Simulation summary

Crystal, Space group, System, Theory, Result
ordered CdTe0.2S0.8, "R3m, #160", -, r²SCAN+rVV10, average QTAIM charge of Cd 0.87 e; average QTAIM charge of Te -0.60 e; average QTAIM charge of S -0.93 e
Nb2AuSn, P4/mmm, -, r2SCAN meta-GGA, unscreened plasma energy of the conduction electrons 4.58 eV; unscreened plasma energy (minimum over polarisation directions) 3.58 eV; energy of the lowest plasmon mode 15.97 eV; localized surface plasmon resonance quality factor −ε1/ε2 at 633 nm 0.06; solar energy absorption of an opaque layer 43 %; fraction of daylight transmitted by a 10-nm-thick film 28 %
SrPt(PO4)2, C2/c, -, r2SCAN meta-GGA, VB1–VB2 splitting 0.29 eV
InSc2Y, "Immm, #71", -, r2SCAN meta-GGA, Y 4d partial density of states at the Fermi level per eV per Y atom 1.05; Sc 3d partial density of states at the Fermi level per eV per Sc atom 0.96; In 5s partial density of states at the Fermi level per eV per In atom 0.006; In 5p partial density of states at the Fermi level per eV per In atom 0.30
PdYGe, "Imm2, #44", -, r2SCAN meta-GGA, elastic constant C44 48.4 GPa; elastic constant C55 63.0 GPa; elastic constant C66 45.7 GPa
SnRhMg, "F-43m, #216", -, r2SCAN meta-GGA, average QTAIM charge of Mg 1.56 e; average QTAIM charge of Rh -1.66 e; average QTAIM charge of Sn 0.09 e
Fe3Rh12Pt, P4/mmm, -, r2SCAN meta-GGA, mean Bader basin volume V_Bader of Fe 9.9 Å3; mean Bader basin volume V_Bader of Rh 14.4 Å3; mean Bader basin volume V_Bader of Pt 15.7 Å3
Sn3FeCa, "I4mm, #107", tin-119 Mössbauer spectra, r2SCAN meta-GGA, average isomer shift relative to CaSnO3 or SnO2 2.22 mm/s
LaCoPdAs2, P4/nmm, -, r2SCAN meta-GGA, R at λ = 450 nm 41 %; R at λ = 550 nm 40 %; R at λ = 633 nm 41 %; R at λ = 650 nm 42 %
ordered Ba2AsI0.5Br0.5, "P2/m, #10", -, r²SCAN+rVV10, average QTAIM charge of Ba 1.36 e; average QTAIM charge of As -1.87 e; average QTAIM charge of I -0.82 e; average QTAIM charge of Br -0.86 e
SnCu3La2, "Fmmm, #69", -, r2SCAN meta-GGA, La 5d electron count per atom (filled states) 2.2; occupied La 5d band center relative to the Fermi level -2.08 eV; La 4f electron count per atom (filled states) 0.2; occupied La 4f band center relative to the Fermi level -1.57 eV; Cu 3d electron count per atom (filled states) 9.7; occupied Cu 3d band center relative to the Fermi level -2.96 eV
ordered Mg0.5Hg0.5Se, "Cm, #8", -, r²SCAN+rVV10 shifted to the HSE06 gap, "calculated absorption edge offset above Eg 0.13 eV; direct absorption edge (α = 10 μm⁻¹) 2.63 eV; α_direct at λ = 589 nm 4.9 per μm; ideal solar cell efficiency η (thickness L = 0.5 μm, direct absorption) 26.4 %"
InSrK2Cl5, "Cmc21, #36", -, r²SCAN+rVV10, calculated Eg (direct) 2.95 eV
Au6Ca5Ba, "P2/m, #10", -, r2SCAN meta-GGA, elastic constant C11 80.6 GPa; elastic constant C12 38.8 GPa; elastic constant C13 32.9 GPa; elastic constant C22 76.8 GPa; elastic constant C23 36.7 GPa; elastic constant C33 78.3 GPa
TiNi4Ga, C2/m, -, r2SCAN meta-GGA, reflectance dip wavelength 650 nm; dip reflectance 51 %
Sc2GeN, "R-3m, #166", -, r2SCAN meta-GGA, N(EF) 0.26 per eV per atom